Computed values

Zr substituting for Al at the Σ9 (221)[1-10] symmetric tilt grain boundary in CsCl-type NiAl, 1 Zr per 0.25 nm² of GB, tension ⊥ GB, 0 K, fixed lateral cell, 56-site bicrystal, min. lateral size 4.0 Å, GB–GB distance 14 Å, ε = 0 at the clean bicrystal's length by r2SCAN (remark: a lower structure of the boundary may exist) => distance between the Al-Ni neighbours that the load stretches most (at 0% strain) 2.41 Å, max. cavity radius r_max (to nearest nucleus, ε = 0%) 2.1 angstrom